Task: estimate the DFT (PBE) result for orthorhombic tridymite (silica) (space group C2221).
Answer: formation energy from the elements -2.81 eV atom⁻¹
As measured, SiO2 (low quartz (α-quartz), P3121) has a formation enthalpy of -910.9 kJ/mol (298 K).

Task: estimate the DFT (PBEsol) result for Al5Cu2Ni3 (space group C2/m).
Answer: formation energy from the elements -0.47 eV atom⁻¹

Task: estimate the PET-MAD-S 1.6+D3(BJ) (machine-learned potential) result for antimony tribromide (SbBr3) (space group C2/m).
Answer: formation energy from the elements -0.86 eV atom⁻¹
Experiment gives SbBr3 (P212121) a formation enthalpy of -260 kJ/mol (298 K).

Task: estimate the DFT (PBE) result for Zn3STe2 (space group I-4m2).
Answer: formation energy from the elements -0.54 eV atom⁻¹